HSE06@PBE gives a sheet of Hf2SnS6 (C2/m) (1 layer) an E_vac − E_CBM of 5.2 eV. PBE+U gives a slab model of the (100) surface of ZrTiO4 (about 8 Å thick, with Se for the outermost O) an E_vac − E_CBM of 4.2 eV. HSE06@PBE predicts that a 2D form of Bi3SbTe6 has an E_vac − E_CBM of 4.3 eV. SCAN predicts that GeSiO4(110) surface (I41md) (6.5 Å film) has an E_vac − E_CBM of 5.4 eV.